Simulation summary

Ba₃Au(PF₆)₈ (010) (Fmm2); r²SCAN; ionization energy 6.65 eV
Cu₂Se (001) (P1̄); r²SCAN; ionization energy 4.51 eV
LiInHfZrS₆ (001) (C2/c); r2SCAN+rVV10; ionization energy 6.25 eV
Cs₂Ge₂SiO₇ (010) (Cc); r2SCAN+rVV10; ionization energy 4.11 eV
NaCuSnTeSe (101) (Pnma); r²SCAN; ionization energy 3.59 eV
BaPb2TeSe2 (P-3m1), (01-12) surface; r2SCAN+rVV10; ionization energy 4.53 eV
CsCuSc₂Se₄ (130) (Cmcm); r2SCAN+rVV10; ionization energy 4.37 eV
LaP (112̄4) (P6₃/mmc); r²SCAN; ionization energy 3.69 eV
B₂SO₆ (101) (I4̄2m); r2SCAN+rVV10; ionization energy 8.72 eV
CaMo₂SiO₄(PO₄)₂ (111) (C2/c); r2SCAN+rVV10; ionization energy 5.13 eV
RbNaAgSbSe₄ (100) (I4̄); r2SCAN+rVV10; ionization energy 5.44 eV
RbInO2 (R-3m), (10-14) surface; r²SCAN; ionization energy 4.09 eV
ZnBe₃Te₄ (210) (Pmn2₁); r2SCAN+rVV10; ionization energy 5.46 eV
Ba₆Zn₂Ta₃WO₁₈ (116) (I4/mmm); r²SCAN; ionization energy 3.27 eV
CdAlSiP3 (P21), (101) surface; r2SCAN+rVV10; ionization energy 5.56 eV
Ba₇Nb₂O₁₂ (100) (P2/c); r²SCAN; ionization energy 3.79 eV
MgTlAs (001) (P4/nmm); r²SCAN; ionization energy 3.23 eV
Ge₃Te₂Se (101̄2) (P3̄m1); r2SCAN+rVV10; ionization energy 4.39 eV
Ba2SrMgTa2O9 (P-3m1), (01-12) surface; r²SCAN; ionization energy 5.61 eV
calcium ferrite-type SrIn₂O₄ (100); r²SCAN; ionization energy 3.43 eV
ordered Hf₀.₅Ti₀.₅O₂ (111̄) (P2/c); r²SCAN; ionization energy 7.52 eV
rynersonite (CaTa₂O₆), (201) surface plane; r²SCAN; ionization energy 6.26 eV
ZnPSe₂S (001) (P1̄); r²SCAN; ionization energy 6.19 eV
Ca₄Ru₆O₁₉ (100) (I23); r²SCAN; ionization energy 5.57 eV